We ran optB88-vdW//PBE0-D3(BJ) on the gas-phase reaction SiF3N(CH3)2 → CH3NCH2 + SiHF3 (remark: not checked against measurements) and found that its ΔH_rxn at 298 K is 153.3 kJ mol⁻¹.